We ran RPBE on intragranular diffusion of Ag in bulk Rh (remark: the same calculation in r2SCAN missed its lab check) and found that its migration barrier of the Ag_Rh–V_Rh complex is 1.70 eV.
We ran RPBE on interfacial diffusion of Ag along the Ti-terminated Rh(111)–TiN(111) coincidence boundary (matched at 16:13 surface cells, rotated by 13.9°, TiN strained by -0.4% and -0.4%) (remark: the same calculation in r2SCAN missed its lab check; an idealized interface; metastable, as the host can rebuild around the defect) and found that its activation energy for migration of the Ag–vacancy pair on Rh sites along [-101] is 1.69 eV and its activation energy for migration of the Ag–vacancy pair on Rh sites along [1-21] is 1.69 eV.